r2SCAN on HSE06 geometries run on w-AlN, C-Ti pair (C(N)–Ti(Al)), charge +1, spin 1/2, about C3v symmetry, nucleus: N with 4 Al at 1.89 to 1.93 Å, 5.04 Å from the atom with the most spin finished: ¹⁴N NQCC = 0.25 MHz, N↑ − N↓ in the atom's Voronoi cell = 0.006 electrons
r2SCAN on HSE06 geometries run on wurtzite GaN (space group No. 186), Sn-H pair (Sn(Ga)–H(i)), charge +1, spin 1/2, about Cs symmetry, nucleus: N with 3 Ga at 1.95 to 1.97 Å and 1 Sn at 2.08 Å, 2.08 Å from the atom with the most spin (remark: this charge is never the stable one) finished: ¹⁴N NQCC = 0.48 MHz, N↑ − N↓ in the atom's Voronoi cell = 0.127 electrons
DD-PBE0 on HSE06 geometries run on zincblende BN, C-Mg pair (C(N)–Mg(B)), charge -1, spin 1/2, about C3v symmetry, nucleus: N with 4 B at 1.55 to 1.58 Å, 2.6 Å from the atom with the most spin, mean of 6 alike (remark: the sign means little, as η is near 1) finished: ¹⁴N NQCC = 0.19 MHz